Computed values

## Al2PSb in R3m, (11-20) surface, 10.3 Å film
BEEF-vdW results
remark: doubtful: it includes the strain energy of another functional's geometry
surface formation energy: 0.6 J m-2

## cubic KAgF3 (potassium trifluoroargentate(II)) in Pm-3m
LDA (VWN) results
DOS within ~0.4 eV of E_F: 0.265 states/eV per atom